First-principles data

We ran r2SCAN meta-GGA on the (102) surface of ThW2Si2C [P4/mmm] and found that its E_vac − EF is 4.14 eV.
We ran the study of adsorption in HSE06 (starting from r2SCAN's structures) on the (1 1 0) surface plane of Sc3Ni6Ge2 [Im-3m, no. 229] (remark: on one of two sides that nearly tie) and found that its HSE06 adsorption energy of CH3 is -0.07 eV and its HSE06-calculated ΔE_H* − ΔE_CH3* is -1.28 eV.
When the (10-12) surface of GdCuGe [P63/mmc] is calculated with RPBE, the ΔE_H (RPBE) is -0.80 eV, the ΔE_S (RPBE) is -2.56 eV and the difference in energy of adsorption (H minus S) at the GGA-RPBE level is 1.76 eV.
We ran HSE06 hybrid DFT on defect chalcopyrite CdGa2Te4 [I-4, no. 82] and found that its theoretical smallest valence-to-conduction band separation at the same k-point is 2.02 eV and its bandgap calculated with spin–orbit coupling (SOC) is 1.71 eV.
When Tm2TeS2 [Pnma, no. 62] (NSP calculation) is calculated with r2SCAN+rVV10, the calculated density is 7.67 g cm⁻³.
When Sc2Se2S [C2/m, no. 12] is calculated with the study of doping limits (r2SCAN+rVV10, against HSE06's band edges), the E_CBM − E_pin for n-type doping is -0.50 eV, the p-type Fermi-level pinning energy above the valence-band maximum is 0.24 eV and the doping limit (lesser of n-type and p-type) is -0.50 eV.
We ran r2SCAN meta-GGA on W15FeB16 [C2] and found that its net spin moment is 0.00 μ_B/atom.
When Ge2SbTe4 [C2/m, no. 12] is calculated with r2SCAN+rVV10, the net spin moment is 0.00 μ_B/atom.
When the (151) surface of Mo2Be3B2 [Cmmm] is calculated with r2SCAN meta-GGA, the γ_surf is 1.96 J/m².
When Ag3AuGa [Pnma, no. 62] is calculated with r2SCAN meta-GGA, the calculated density is 11.47 g cm⁻³, the E_hull (compound itself excluded from the hull) is 53 meV per atom, the cohesive energy is 3.01 eV/atom and the Fermi-level density of states is 0.26 per eV per atom.
We ran r2SCAN meta-GGA on the (10-11) surface plane of Sc4P3Te [P63/mmc, no. 194] and found that its γ_surf is 1.19 J/m².
We ran r2SCAN meta-GGA on a neutral vacant Nb site (Va_Nb) in B-Nb2O5 [C2/c, no. 15] (niobium chemical potential at its upper limit) and found that its defect formation enthalpy ΔHf is 13.83 eV.
As measured, LuAlO3 (Pnma) has a density of 8.34 g/cm³ (perovskite, single crystal). We ran r2SCAN+rVV10 on LuAlO3 perovskite and found that its calculated density is 8.43 g cm⁻³, its E_hull (compound itself excluded from the hull) is -7 meV per atom and its cohesive energy is 7.06 eV/atom.
Measurements on AlN (P63mc) find a cohesive energy of 267 kcal/mol. Measurements on AlN (phase not stated) find a density of 3.26 g/cm³ (298 K, hexagonal). When zincblende AlN is calculated with r2SCAN meta-GGA, the calculated density is 3.26 g cm⁻³, the E_hull (compound itself excluded from the hull) is 24 meV per atom and the cohesive energy is 5.80 eV/atom.
We ran HSE06 hybrid DFT on Zn8Se7S [F-43m] and found that its theoretical electronic band gap is 2.47 eV.
When ferroelectric LiTaO3 [R3c] is calculated with r2SCAN meta-GGA, the electron polaron level below the CBM is 0.90 eV, the energy gain on self-trapping of an excess electron is 0.17 eV and the small electron polaron binding energy on a metal or metalloid site is 0.17 eV.
We ran r2SCAN meta-GGA on Zr2Co2Zn [Immm, no. 71] and found that its elongation of the equilibrium crystal shape is 1.04, its particle flatness (Wulff model) is 1.06, its dominant facet family's share of the equilibrium crystal shape (ECS) area is 37 %, its weighted surface energy of the Wulff shape is 1.98 J/m², its E_form (5 nm NP) is -0.030 eV/atom and its particle sphericity from the Wulff construction is 0.96.
We ran r2SCAN meta-GGA on interstitial H in ScMg11Hg [C2/m] and found that its single-atom hydrogen binding energy in the host is 0.22 eV, its lattice volume expansion due to a single hydrogen interstitial is 0.5 Å^3 and its change in total magnetization of the cell upon insertion of one H atom is 0.00 μB.
When the (101) surface of Ag8Ga8TeSe7S8 [P1] is calculated with r2SCAN meta-GGA, the γ_surf is 0.38 J/m².
When the (100) surface of Pr3CuSi2 [Pnma] is calculated with r2SCAN meta-GGA, the E_vac − EF is 3.08 eV.
We ran r2SCAN meta-GGA on the dilute limit of C doping in Ta2GaN [P63/mmc, no. 194] and found that its enthalpy of solution of C substituting for N is -1.41 eV, its heat of solution of carbon on the nitrogen sublattice at the solubility limit is -0.21 eV and its change in supercell volume on replacing one nitrogen atom with carbon is 1.4 Å^3.
We ran r2SCAN meta-GGA on the (1 0 -1) surface plane of Zn2Sn2AsP3 [C2, no. 5] and found that its γ_surf is 0.87 J/m².
We ran r2SCAN+rVV10 on Sc2GeTe4 [R-3m, no. 166] and found that its volume per atom is 29.2 A^3/atom.
When the (10-11) surface of α-quartz BeF2 [P3121] is calculated with r2SCAN+rVV10, the γ_surf is 0.91 J/m².